cubic perovskite NbSrO3, thickness: 50 / FDTD / VLT 76.1 % / solar direct transmittance τe 44.4 % / selectivity ratio T_lum/T_sol 1.71